Simulation summary

| Compound | Space group | Case | Functional | Result |
|---|---|---|---|---|
| rhombohedral AgCa2O6I | R3 | - | HSE06 hybrid DFT | calculated energy gap between occupied and unoccupied states 2.881 eV |
| monoclinic SnCdPb2Te4 | P2/m | As-for-Te substitution (next to 1 Cd, 3 Pb and 2 Sn), 4.17% As | GGA-PBEsol | calculated energy gap between occupied and unoccupied states 0.000 eV |
| γ-Y2Si2O7 | P21/c | Sb substituting for Si, 1 in 8 | SCAN0 | calculated energy gap between occupied and unoccupied states 3.099 eV; net magnetic moment of the simulation cell (spin only) 1 μ_B; maximum local spin moment 0.329 μ_B |
| chalcopyrite SnCdAs2 | - | - | HSE06 hybrid DFT | calculated energy gap between occupied and unoccupied states 0.150 eV |
| monoclinic NbGdO4 | C2/c | Re-for-Nb substitution, 12.5% Re | DD-RSH-CAM | calculated energy gap between occupied and unoccupied states 3.619 eV; net magnetic moment of the simulation cell (spin only) 58 μ_B; maximum local spin moment 6.991 μ_B |
| In5AlAs5Sb | P3m1 | neutral In interstitial, 36-atom cell | HSE06 hybrid DFT | calculated energy gap between occupied and unoccupied states 0.000 eV |
| triclinic AlIn2As2Sb | P1 | - | SCAN | calculated energy gap between occupied and unoccupied states 0.127 eV |
| half-Heusler TiPtGe | F-43m | Ir substituting for Ti, 1 in 8 | GGA-PBEsol | calculated energy gap between occupied and unoccupied states 0.000 eV |
| KNaCd2Sb2 | P-3m1 | - | optB88-vdW | calculated energy gap between occupied and unoccupied states 0.000 eV |